Simulation summary

1. Hf$_2$TaC$_2$N [P$\bar{3}$m1]: optB88-vdW N(E) within ~0.2 eV of E$_F$ 0.247 states/eV per atom
2. Na [Fm-3m]: r²SCAN calculated electronic band gap 0.00 eV [lab value: Na (bcc, Im-3m): band gap 0 eV (a metal, no gap)]